Simulation summary

DFT (PBEsol) predicts that PtCa$_4$ [P2/m, No. 10] has a mean distance between the Ca site and its first-shell neighbors of 2.784 Å.

r2SCAN meta-GGA predicts that Ca$_2$GeO$_4$ [Ama2, No. 40] (remark: doubtful: the result may have an error that comes from the set-up or the analysis) has a mean distance between the Ca site and its first-shell neighbors of 2.428 Å.